DFT results

DFT-LDA gives AlIn3N4 (Cm) (-2.25% biaxial strain in the (010) plane, other dimensions held) a mh* (harmonic average over directions) of 0.338 m_0, a ΔE vs. the undeformed cell of 17.41 meV/atom and a mean in-plane stress σ∥ (positive = tensile) of -9.087 GPa.
r²SCAN gives ordered Cd₀.₂₅Zn₀.₇₅O (Cm, No. 8) a mh* (harmonic average over directions) of 0.474 m_0.
GGA-PBEsol predicts that Ba2ZrPbO6 (P4/mmm) has a mass per unit volume of 7.359 g/cm3, a mean distance to the closest neighbouring atom of 2.271 Å, an a of 4.233 Å, a c-axis lattice parameter of 8.424 Å and a mean distance between the lead site and the 6 closest atoms of 2.129 Å.
DFT-LDA gives a 2D slab of V₃GeSe₈ (ε_biax = +1.2% in plane) (remark: doubtful) a WF of 5.49 eV.
PBE+U gives Li3CuCr2F12 (P-3) a largest atomic spin magnetic moment of 2.730 μ_B.
MEAM (force field) predicts that Fe2Co (Fmmm) (+1.5% biaxial strain in the (010) plane) has a volume per atom of 11.7 A^3/atom.
PBE+D3(BJ) predicts that HfSnS₂Se₂ (P3̄m1, No. 164) (using the SnPtS₂Se₂ cell parameters) has a density of states within about 0.2 eV of the Fermi energy of 0.068 states/eV per atom.
SevenNet-0 (machine-learned potential) gives NiCo₂RuSi₈ (R3m, No. 160) an arithmetic mean of the Voigt and Reuss shear moduli of 13.27 GPa, a polycrystalline Young's modulus (Hill) of 38.69 GPa, a single-crystal elastic constant C11 of 171.2 GPa, a single-crystal elastic constant C12 of 141.3 GPa, a single-crystal elastic constant C13 of 143.7 GPa and a single-crystal elastic constant C33 of 199.2 GPa.
PBE+D3(BJ) predicts that ReMo₂WSe₈ (P6̄m2, No. 187) (+1% isotropic strain within the (0001) plane) has a volume per atom of 19.8 A^3/atom.
GGA-PBE predicts that KLaCrO4 (I4mm) has a density of states within about 0.2 eV of the Fermi energy of 0.704 states/eV per atom, a degree of spin polarisation around EF of 99.99 % and a largest atomic spin magnetic moment of 1.896 μ_B.
GGA-PBE gives AlNi₂Sr₂ (Fdd2, No. 43) a volume per atom of 22.7 A^3/atom.
PET-MAD-S 1.6 (machine-learned potential) gives In₅N₂As₃ (C2, No. 5) (-1% isotropic strain within the (001) plane) a volume per atom of 22.1 A^3/atom.
r²SCAN gives lithium hexafluorostannate (Li₂SnF₆) (P3̄1m, No. 162) a volume per atom of 10.6 A^3/atom.
RPBE gives In2AuSb3 (Cm) (P1 order) (remark: doubtful: it includes the strain energy of another functional's geometry) an energy relative to the Imm2 ordering of -4.136 meV/atom.
HSE06@PBE predicts that GaAlN2 (P3m1) (-1% biaxial strain in the (0001) plane) has a calculated smallest direct gap of 4.140 eV.
PBE+D3(BJ) predicts that Lu2GaAlO6 (C2/m) has a mh* (harmonic average over directions) of 2.063 m_0.
GGA-PBEsol gives MoNbN₂ (P3̄m1, No. 164) (+2% isotropic strain within the (101̄0) plane) a density of states within about 0.2 eV of the Fermi energy of 0.401 states/eV per atom, a Fermi velocity averaged over the Fermi surface of 5.853 10⁵ m/s, a ΔE vs. the undeformed cell of 17.65 meV/atom and a mean in-plane stress σ∥ (positive = tensile) of 14.01 GPa.
GGA-PBEsol predicts that ordered W₀.₈Mo₀.₂N (P6̄m2, No. 187) (+1.6% biaxial strain in (0001), no Poisson relaxation) has a mean distance to the closest neighbouring atom of 2.191 Å, a minimum first-shell distance around W of 2.163 Å and a longest center-to-vertex distance in the W coordination polyhedron of 2.206 Å.
DFT-LDA gives Rb₄PCl (P6̄m2, No. 187) a density of states within about 0.2 eV of the Fermi energy of 0.063 states/eV per atom.
PBE+U gives Mn₂V₃Sr₅O₁₅ (P3̄m1, No. 164) a formation enthalpy of -2.74 eV per atom.
WC predicts that ZrN (P-6m2) has a density of states within about 0.2 eV of the Fermi energy of 0.749 states/eV per atom, a Fermi velocity averaged over the Fermi surface of 3.196 10⁵ m/s, an arithmetic mean of the Voigt and Reuss shear moduli of 127.1 GPa, a polycrystalline Young's modulus (Hill) of 324.5 GPa, a single-crystal elastic constant C11 of 435.6 GPa and a single-crystal elastic constant C12 of 157.0 GPa. Experimentally, ZrN (Fm-3m) has a shear modulus of 160 GPa. Experimentally, ZrN (fcc, Fm-3m) has a Young's modulus of 510 GPa.
SevenNet-l3i5 (machine-learned potential) gives zinc aluminate (ZnAl₂O₄) (Fd3̄m, No. 227) (using the ZnGa₂O₄ cell parameters) a polycrystalline longitudinal sound velocity of 7.675 km s⁻¹, a polycrystalline shear wave velocity of 4.537 km s⁻¹ and a ΘD (elastic) of 676.8 K.
GGA-PBE gives NdNaS₂ (R3̄m, No. 166) (-1% isotropic strain within the (0001) plane) an ε⊥ (normal to the (0001) plane) of 0.797 %.
MACE-MPA-0 (machine-learned potential) predicts that ordered Sn₀.₂₅Ge₀.₇₅ (P6₃mc, No. 186) (-1% isotropic strain within the (0001) plane) (remark: without LO-TO splitting) has a top zone-centre optical mode of 245 1/cm.
rVV10 gives MoWSn₂S₈ (Pmm2, No. 25) (-3% isotropic strain within the (100) plane) a longest center-to-vertex distance in the Sn coordination polyhedron of 2.759 Å and an ε⊥ (normal to the (100) plane) of 1.303 %.
PBE+D3(BJ) predicts that LiCu2P2 (I4/mmm) has a density of states within about 0.2 eV of the Fermi energy of 0.187 states/eV per atom.
r²SCAN gives NiCoFe (P3m1, No. 156) a calculated electronic band gap of 0.00 eV.
r²SCAN predicts that Ti₂Si₃C₅ (P3m1, No. 156) (using the Hf₂Si₃C₅ cell parameters) (remark: doubtful) has an average electron effective mass of 1.53 m_0.
PBE+U predicts that Sr2LuNi3O8 (P4/mmm) has an a of 3.833 Å and a c-axis lattice parameter of 11.39 Å.
GGA-PBE predicts that KCu4S3 (P4/mmm) (remark: doubtful: it includes the strain energy of another functional's geometry) has a formation enthalpy of -0.40 eV per atom.
rVV10 predicts that MoVCl₆ (P3̄1m, No. 162) (using the VMoBr₆ cell parameters) has a total magnetic moment per atom of 0.52 Bohr magnetons per atom.
LAK predicts that Ti₂TaHf₃N₆ (C2/m, No. 12) has a calculated electronic band gap of 0.00 eV.